Computed values

H2 adsorbed on a full inhibitor layer of octylphosphonic acid (bound by OctPO3H2 + OH* → PC8H18O3* + H2O; 0.7 per nm²) on methylated a-SiO2 representing SiOCH, with surface densities of 2.8 nm⁻² for Si-CH3 and 1.4 nm⁻² for OH (1.45 nm² supercell) was studied in transition-state theory on r2SCAN+rVV10 (remark: this method missed its lab check on layers' densities and losses; one patch of a glass that a learned potential made; the slab may have a lower form), where its Arrhenius activation energy of molecular desorption at 250 °C equals 0.01 eV, its log10 of the pre-exponential for desorption of the adsorbed molecule without reaction, in s⁻¹, at 250 °C equals 12.9, its common logarithm of k_des in s⁻¹ for the molecularly adsorbed species leaving intact at 150 °C equals 12.8, its common logarithm of k_des in s⁻¹ for the molecularly adsorbed species leaving intact at 250 °C equals 12.8, its common logarithm of k_des in s⁻¹ for the molecularly adsorbed species leaving intact at 350 °C equals 12.8 and its common logarithm of k_des in s⁻¹ for the molecularly adsorbed species leaving intact at 450 °C equals 12.8.